{"compound": "Hf2Au", "system": "(001) film, about 12 Å thick, with Mn for the outermost Hf", "method": "DFT (PBE)", "total magnetic moment per atom [Bohr magnetons per atom]": 1.51}
{"compound": "MnPtSb", "space_group": "F-43m", "method": "DFT (PBE)", "total magnetic moment per atom [Bohr magnetons per atom]": 1.35, "observed": "saturation moment per atom 1.33 μB (C1_b half-Heusler)"}
{"compound": "L21 AlMn2V", "system": "(1 1 0) surface, 8.1 Å film", "method": "DFT (PBEsol)", "remark": "doubtful", "total magnetic moment per atom [Bohr magnetons per atom]": 0.70}
{"compound": "CrMo3FeCoB4", "space_group": "Pm", "method": "DFT (PBE)", "total magnetic moment per atom [Bohr magnetons per atom]": 0.22}
{"compound": "FePtPd2Ni2", "space_group": "C2", "method": "DFT (PBEsol)", "total magnetic moment per atom [Bohr magnetons per atom]": 0.87}
{"compound": "Mn-Fe-Co compound Mn2Fe2Co", "space_group": "C2/m, monoclinic", "method": "DFT (r2SCAN)", "total magnetic moment per atom [Bohr magnetons per atom]": 1.96}
{"compound": "manganese palladium germanide MnPdGe", "system": "film, in (10-10) orientation,, about 10 Å thick", "method": "DFT-LDA", "total magnetic moment per atom [Bohr magnetons per atom]": 1.14}
{"compound": "MoNiSi", "space_group": "F-43m", "system": "(110) surface, 9.9 Å film", "method": "DFT (r2SCAN)", "total magnetic moment per atom [Bohr magnetons per atom]": 0.38}